{"compound": "GdFe15InSi15O48", "space_group": "P1", "method": "r²SCAN+U", "formation enthalpy [eV/atom]": -2.5}
{"compound": "SrZnO2", "space_group": "P-4m2", "method": "r²SCAN", "formation enthalpy [eV/atom]": -2.2}
{"compound": "MgAu2InSn2", "space_group": "P-4m2", "method": "r²SCAN", "formation enthalpy [eV/atom]": -0.3}
{"compound": "Th4Ge3Bi", "space_group": "R-3m", "method": "r²SCAN+rVV10", "formation enthalpy [eV/atom]": -0.9}
{"compound": "Ba15V32O77(AsO3)2(SeO3)15", "space_group": "Pm", "method": "r²SCAN", "formation enthalpy [eV/atom]": -2.3}
{"compound": "Zn7In2Te9", "space_group": "P3m1", "method": "r²SCAN", "formation enthalpy [eV/atom]": -0.5}
{"compound": "TlTaF8", "space_group": "Cmmm", "method": "r²SCAN+rVV10", "formation enthalpy [eV/atom]": -2.9}
{"compound": "Mg2BePCl3", "space_group": "P-3m1", "method": "SCAN", "formation enthalpy [eV/atom]": -1.6}
{"compound": "Ba4Cu3Si5", "space_group": "R3", "method": "vdW-DF-cx", "formation enthalpy [eV/atom]": -0.4}
{"compound": "CsPb2Nb3O10", "space_group": "Pmc21", "method": "HSEsol", "formation enthalpy [eV/atom]": -2.4}
{"compound": "La3Fe4Si2B2I", "space_group": "I-4m2", "system": "no spin", "method": "r²SCAN", "formation enthalpy [eV/atom]": -0.4}
{"compound": "RhPtSb2", "space_group": "P-6m2", "method": "r²SCAN", "formation enthalpy [eV/atom]": -0.5}
{"compound": "TiTaMoC3", "space_group": "Cmcm", "method": "r²SCAN", "formation enthalpy [eV/atom]": -0.6}
{"compound": "ScVC2", "space_group": "R-3m", "method": "r²SCAN", "formation enthalpy [eV/atom]": -0.6}
{"compound": "CsTi15AlSn4Bi4", "space_group": "P-6m2", "method": "r²SCAN+rVV10", "formation enthalpy [eV/atom]": -0.3}
{"compound": "NaPd3Si2", "space_group": "Imm2", "method": "r²SCAN", "formation enthalpy [eV/atom]": -0.6}
{"compound": "LiTlO2", "space_group": "P-3m1", "method": "r²SCAN+rVV10", "formation enthalpy [eV/atom]": -1.2}
{"compound": "LuYO2(O2)", "space_group": "Cm", "method": "r²SCAN", "formation enthalpy [eV/atom]": -3.2}
{"compound": "AlB2-type BeB2", "method": "r²SCAN+rVV10", "formation enthalpy [eV/atom]": 0.1, "observed": "BeB2 (phase not stated): formation enthalpy -15.5 kcal/mol (298 K)"}
{"compound": "PbO", "space_group": "I41/a", "method": "HSE06", "formation enthalpy [eV/atom]": -1.0, "observed": "PbO (litharge, P4/nmm): formation enthalpy -217.3 kJ/mol (298 K)"}
{"compound": "Ba4GeSi", "space_group": "P4/mmm", "method": "r²SCAN", "formation enthalpy [eV/atom]": -0.5}
{"compound": "La5Y5Th5H4O20F6", "space_group": "Cm", "method": "HSE06", "formation enthalpy [eV/atom]": -3.6}
{"compound": "GdAl3", "space_group": "Pm-3m", "method": "r²SCAN", "formation enthalpy [eV/atom]": -0.4}
{"compound": "IrAuSn2", "space_group": "P-3m1", "method": "r²SCAN+rVV10", "formation enthalpy [eV/atom]": -0.2}
{"compound": "InIrO4", "space_group": "P21/c", "method": "r²SCAN", "formation enthalpy [eV/atom]": -1.2}
{"compound": "WO3", "space_group": "I-42d", "method": "HSEsol", "formation enthalpy [eV/atom]": -2.2, "observed": "WO3 (P21/c): formation enthalpy -201.45 kcal/mol (298 K, yellow form)"}
{"compound": "Zr3O", "space_group": "R-3c", "method": "r²SCAN", "formation enthalpy [eV/atom]": -1.5}
{"compound": "CaAl2As2", "space_group": "P63/mmc", "method": "r²SCAN+rVV10", "formation enthalpy [eV/atom]": -0.8}
{"compound": "ReRuAlSi2", "space_group": "I4mm", "method": "PBEsol", "formation enthalpy [eV/atom]": -0.6}
{"compound": "spinel ZnGa2O4", "space_group": "Fd-3m", "method": "HSEsol", "formation enthalpy [eV/atom]": -2.0}
{"compound": "Sc2Hf3N6", "space_group": "R-3m", "method": "r²SCAN+rVV10", "formation enthalpy [eV/atom]": -1.9}
{"compound": "Y4Sc3S8", "space_group": "R-3m", "method": "r²SCAN", "formation enthalpy [eV/atom]": -2.3}